* tetragonal Mg₄Au₃Sb [No. 139]: BEEF-vdW electronic DOS in a window of about ±0.2 eV centered on the Fermi energy 0.269 states/eV per atom
* hexagonal scandium monophosphide [No. 187], ε_[112̄0] = +3%, uniaxial: rSCAN electronic DOS in a window of about ±0.2 eV centered on the Fermi energy 0.123 states/eV per atom
* tetragonal TiTaNiCu₂ [No. 129], biaxially strained by -3.6% in the (110) plane: BLYP electronic DOS in a window of about ±0.2 eV centered on the Fermi energy 0.622 states/eV per atom, strain energy 37.68 meV/atom, mean in-plane stress σ∥ (positive = tensile) -12.74 GPa
* cubic NbNi₇ [No. 225], lattice fixed to that of NbRh₇: DFT-PBEsol electronic DOS in a window of about ±0.2 eV centered on the Fermi energy 1.321 states/eV per atom, electron spin polarization in an energy window around EF -69.26 %, maximum site-projected spin moment 0.952 Bohr magnetons
* trigonal ordered Sr₀.₂₅Ca₀.₇₅Ag [No. 156], lattice fixed to that of SrCa₃Cu₄: r²SCAN+rVV10 electronic DOS in a window of about ±0.2 eV centered on the Fermi energy 0.581 states/eV per atom
* trigonal Ru₃Co₄Sn₂ [No. 164]: DFT-PBEsol (remark: not the ground state) electronic DOS in a window of about ±0.2 eV centered on the Fermi energy 1.309 states/eV per atom, electron spin polarization in an energy window around EF -20.02 %, maximum site-projected spin moment 1.371 Bohr magnetons
* HfZrIr2Co2In2 [P-4m2]: DFT (r2SCAN) electronic DOS in a window of about ±0.2 eV centered on the Fermi energy 0.321 states/eV per atom, electron spin polarization in an energy window around EF 74.67 %, shear modulus (VRH average) 75.81 GPa, E_Hill 198.9 GPa, elastic stiffness c11 294.1 GPa, elastic stiffness c12 92.10 GPa
* tetragonal TiPd₂In [No. 123]: DFT-PBEsol electronic DOS in a window of about ±0.2 eV centered on the Fermi energy 0.614 states/eV per atom, average electron speed at the Fermi level 3.333 10⁵ m/s, shear modulus (VRH average) 36.38 GPa, E_Hill 100.8 GPa, elastic stiffness c11 175.5 GPa, elastic stiffness c12 156.8 GPa